Calculated properties

Task: estimate the r2SCAN meta-GGA result for antiperovskite PtFe3N.
Answer: volume per atom 11.4 A^3/atom

Q: What does SOGGA give for B2NP (space group R3m) (-0.75% biaxial strain in the (0001) plane)?
A: The volume per atom is 8.5 A^3/atom.